When the Hg₀.₅Zn₀.₅S₀.₂₅Se₀.₇₅/Zn₀.₇₅Cd₀.₂₅S₀.₆₂₅Te₀.₃₇₅ heterojunction (substrate: ZnSe(001)) is calculated with HSE06 + spin-orbit coupling (remark: the hole barrier from the first layer into the second missed its lab check), the CBO (Zn₀.₇₅Cd₀.₂₅S₀.₆₂₅Te₀.₃₇₅ relative to Hg₀.₅Zn₀.₅S₀.₂₅Se₀.₇₅) is 1.075 eV.
We ran DFT-r2SCAN on triclinic LiPbP₃O₉ (space group P1̄) (at T = 300 K) and found that its lattice contribution to the thermal diffusivity is 0.68 mm²/s and its heat-capacity-weighted anharmonic linewidth-to-frequency ratio in percent is 3.7.
We ran r2SCAN+rVV10 on CuMgInTe3 (space group Cm) and found that its rms vibrational amplitude of copper along a single axis at T = 0 K is 0.055 Å, its rms vibrational amplitude of magnesium along a single axis at T = 0 K is 0.063 Å, its rms vibrational amplitude of indium along a single axis at T = 0 K is 0.044 Å and its rms vibrational amplitude of tellurium along a single axis at T = 0 K is 0.042 Å.
When tetragonal Cs₂AuBr₇ (space group I4/mmm) is calculated with r2SCAN+rVV10, the Au-site V_zz is 4.98 ×10²¹ V/m² and the gold electric field gradient (EFG) asymmetry parameter is 0.00.
When O on P's site in α-FeP4 (space group P21/c) (site 4e at 0.35 0.11 0.15) is calculated with r2SCAN with HSE06 band edges, the (0/-1) level's depth below the conduction band minimum is 0.45 eV.
We ran DFT-r2SCAN on tetragonal LiYPtGe₂ (space group I4̄m2) and found that its Pt-site V_zz is -4.83 ×10²¹ V/m² and its platinum electric field gradient (EFG) asymmetry parameter is 0.00.
When tetragonal LiHgPO₄ (space group P4̄2₁m) is calculated with DFT-r2SCAN, the magnitude of the Hg quadrupole coupling constant is 426 MHz and the highest ν_NQR(Hg) is 213 MHz.
When the Mössbauer hyperfine parameters of 197Au in orthorhombic EuAuAl (space group Pnma) is calculated with DFT-r2SCAN, the electric quadrupole splitting at the gold nucleus is 2.46 mm/s, the Au-site V_zz is 23.0 ×10²¹ V/m² and the gold electric field gradient (EFG) asymmetry parameter is 0.25.
We ran DFT-r2SCAN on Fe6Co (space group R-3) and found that its elastic stiffness constant C44 is 54.2 GPa and its elastic stiffness constant C14 is 23.0 GPa.
When glassy Sb–Se–S (22 at.% Sb, 18 at.% Se and 60 at.% S) is calculated with r2SCAN with HSE06's shift, the calculated E_g (Tauc) is 1.871 eV and the refractive index at 1550 nm is 2.493.
When the Ge/In₀.₄₃₇₅Al₀.₅₆₂₅As₀.₁₈₇₅P₀.₈₁₂₅ heterojunction (substrate: Ge(110)) is calculated with HSE06 + spin-orbit coupling (remark: this method failed a lab check: barrier for electrons), the CBO (In₀.₄₃₇₅Al₀.₅₆₂₅As₀.₁₈₇₅P₀.₈₁₂₅ relative to Ge) is 0.158 eV.
We ran r2SCAN with HSE06 band edges on W_{Nb} in triclinic Sc₁₁Nb₃O₂₄ (space group P1) (Wyckoff site 1a, (x, y, z) = (0.51, 0.32, 0.65), atomic chemical potentials minimizing the defect formation energy) (remark: further charges may be stable) and found that its defect formation energy ΔH_D,q (q = +1, E_F = E_V) is -3.23 eV and its defect formation energy ΔH_D,q (q = 0, E_F = E_V) is 0.41 eV.